First-principles data

| crystal | space group | system | functional | result |
|---|---|---|---|---|
| monoclinic BaNCTeCl | P21/m, #11 | (100) in-plane biaxial strain of +1.2% | HSE06@PBE | calculated smallest direct gap 3.647 eV |
| rhombohedral KBiO2 | R-3m, #166 | - | GGA-PBE | bulk modulus 67 GPa |
| monoclinic NaV2S4 | P2/m, #10 | at the lattice parameters of NaCr2S4 | GGA-PBEsol | magnetic moment 0.43 μB per atom |
| rhombohedral Ca2Zn3Se2Te3 | R3m, #160 | - | GGA-PBE | hole mass (harmonic mean over directions) 0.381 m_e |